Calculated properties

compound, symmetry, method, result
Hf2ON2, P1, r²SCAN, volume 13 Å³ per atom
C7H7N3O2, Pc, r2SCAN+rVV10, formation enthalpy 0.0 eV per atom
Cs2KHTe, P4/mmm, r2SCAN+rVV10 shifted to the HSE06 gap, refractive index for 589 nm light polarised normal to the c axis 2.13; refractive index along the c axis at 589 nm 2.06
Ti4VS8, C2/m, r²SCAN, PDOS(E_F) of titanium 3d orbitals per eV per atom of Ti 0.98; PDOS(E_F) of vanadium 3d orbitals per eV per atom of V 0.43; PDOS(E_F) of sulfur 3p orbitals per eV per atom of S 0.086
Fr2CrAs2, Ibam, r2SCAN+rVV10, μ_0M 0.13 T; spin polarization ratio at the Fermi level 100 %
Sr2Pt3CuSi4, P-4m2, r²SCAN, interband contribution to ε_2 at 0.5 eV 68; interband contribution to ε_2 at 0.75 eV 51; interband contribution to ε_2 at 1 eV 33; interband contribution to ε_2 at 1.25 eV 25; interband contribution to ε_2 at 1.5 eV 19; interband contribution to ε_2 at 2 eV 12
RbCrF6, R-3, r2SCAN+U, nearest-neighbour bond length d(Cr–F) 1.77 Å; nearest-neighbour bond length d(Rb–F) 2.94 Å
TaZn2Ga4, I4/mmm, r²SCAN, reflectivity at 450 nm 49 %; reflectivity at 550 nm 46 %; reflectivity at 633 nm 39 %; reflectivity at 650 nm 42 %